We ran PBEsol on CaMnO3 (Pm-3m) (at 2.5 GPa) and found that its magnetic moment is 0.00 μB/atom.
When Si2GeO6 (C222) (+2% biaxial strain in the (001) plane, other dimensions held) is calculated with GLLB-SC, the electron effective mass is 0.59 m_e.
Experimentally, unstrained Si2N2O (sinoite, Cmc21) has a refractive index of 1.855 (at 589 nm, greatest principal value). When Si2N2O (Cmc21) (+2% uniaxial strain along [001], other dimensions held) is calculated with PBEsol, the lowest optical phonon at the zone centre (negative if imaginary) is 161.5 cm⁻¹, the mean electronic relative permittivity is 3.387 and the long-wavelength refractive index (mean over directions) is 1.840.
We ran PET-OMAD-S+D3(BJ) (machine-learned potential) on Ga2TeSe (R3m) and found that its bulk modulus is 37 GPa.
When cubic spinel ZnIn2O4 (+1.2% uniaxial deformation along [001]) is calculated with PBE, the energy relative to the unstrained cell is 0.681 meV/atom and the uniaxial stress, positive in tension is 1.479 GPa.
We ran MACE-MPA-0 (machine-learned potential) on Pt3NiCu8 (Pmmm) (+1.5% uniaxial deformation along [100]) and found that its volume is 12.9 Å³/atom.
When In3N2Sb (I-4m2) is calculated with PBEsol, the theoretical band gap is 0.00 eV.
When a sheet of ZrSe2 is calculated with HSE06, the ionization potential is 6.14 eV.
When MgZnSe2 (P3m1) (+1% uniaxial strain along [1-100], other dimensions held) is calculated with PBE, the static dielectric constant is 9.2.
When Au2BiInO4 (P-3m1) is calculated with PBEsol, the formation energy is -0.84 eV/atom.
We ran GW (G0W0 from PBE) on ScGaAl2N4 (P3m1) and found that its theoretical smallest direct gap is 3.930 eV.
We ran PBE+D3(BJ) on SnSiC2 (P3m1) and found that its formation energy is 0.44 eV/atom.
When VFeP (F-43m) is calculated with r²SCAN, the formation energy is -0.65 eV/atom.
When alpha-PbO2 (-1% (100) biaxial strain) is calculated with PBEsol, the energy relative to the unstrained cell is 1.112 meV/atom and the mean in-plane stress, positive in tension is -1.026 GPa.
We ran r²SCAN on CuAl4 (Ccce) (at a pressure of 5 GPa) and found that its density of states within about 0.2 eV of the Fermi level is 0.287 states/eV per atom.
When SrBiSbO6 (P312) (at a pressure of 20 GPa) is calculated with r²SCAN, the hole mass (harmonic mean over directions) is 2.789 m_e.